Simulation summary

crystal & space group & functional & remark & B/G ratio & speed of sound (longitudinal) [km s⁻¹] & transverse acoustic velocity [km s⁻¹] & average elastic wave velocity v$_{m}$ [km s⁻¹] & Debye temperature [K] & minimum lattice thermal conductivity [W/mK] \\
\hline
C$_{10}$H$_{4}$I$_{2}$O$_{3}$ & P$\bar{1}$ & r2SCAN+rVV10 & - & 2.09 & 2.89 & 1.56 & 1.74 & 220 & 0.60 \\
Ag$_{3}$S$_{4}$Zr & P$\bar{4}$3m & r2SCAN+rVV10 & metallic, and in good metals electrons carry most of the heat & 3.13 & 3.05 & 1.44 & 1.62 & 160 & 0.36 \\
Ba3ScHf2O9 & P-3m1 & r2SCAN & metallic, and in good metals electrons carry most of the heat & 1.70 & 6.12 & 3.51 & 3.90 & 475 & 1.2 \\
Au$_{2}$BaInSe$_{4}$ & I222 & r2SCAN+rVV10 & metallic, and in good metals electrons carry most of the heat & 2.88 & 2.85 & 1.39 & 1.56 & 155 & 0.35 \\
CsCl-type HgLi & Pm$\bar{3}$m & r2SCAN & metallic, and in good metals electrons carry most of the heat & 1.94 & 2.52 & 1.39 & 1.55 & 177 & 0.43 \\
thulium(III) sulfide (Tm$_{2}$S$_{3}$) & Pnma & r2SCAN & - & 1.84 & 4.69 & 2.63 & 2.93 & 318 & 0.74 \\
A-site-ordered BaMn$_{2}$O$_{6}$Pr & - & r2SCAN+U & metallic, and in good metals electrons carry most of the heat & 1.66 & 6.86 & 3.96 & 4.40 & 574 & 1.6 \\
AgCdAlTe3 & Cm & r2SCAN+rVV10 & - & 3.13 & 3.48 & 1.65 & 1.85 & 174 & 0.38 \\
CuIr$_{2}$MgSc$_{4}$ & R$\bar{3}$m & r2SCAN & metallic, and in good metals electrons carry most of the heat & 3.21 & 4.69 & 2.20 & 2.48 & 283 & 0.75 \\
BFeMgO$_{4}$ & Pnma & r2SCAN+U & - & 2.05 & 8.22 & 4.47 & 4.98 & 697 & 2.1 \\
Mg3Cr2O8 & C2221 & r2SCAN+U & - & 1.80 & 7.65 & 4.32 & 4.81 & 646 & 1.8 \\
GeMn$_{4}$S$_{8}$ & R$\bar{3}$m & r2SCAN & metallic, and in good metals electrons carry most of the heat & 1.35 & 5.03 & 3.07 & 3.39 & 378 & 0.87 \\